Simulation summary

Calculations on (0001)-oriented WZ GaN between two shorted SrIrO<sub>3</sub>(001) electrodes terminated by IrO<sub>2</sub> planes (d = 8 cation planes, cubic perovskite SrIrO<sub>3</sub> strained onto the film lattice, single-domain state) with PBEsol on r2SCAN+rVV10 geometries (remark: the same calculation in r2SCAN+rVV10 missed its lab check; an electrode reconstructed; an interface reacted; sensitive to spin; includes any change in the interface's bonding) yield a switching-induced shift of the electron injection barrier (P away from minus toward the electrode) of 0.17 eV.